Computed values

## α-GaN, Os_{Ga}, charge +2, spin 1/2, about Cs symmetry, nucleus: Ga with 4 N at 1.93 to 2.03 Å, 3.27 Å from the atom with the most spin, mean of 2 alike
r2SCAN on HSE06 geometries results
⁶⁹Ga quadrupole coupling constant: 24.0 MHz
N↑ − N↓ in the atom's Voronoi cell: 0.007 electrons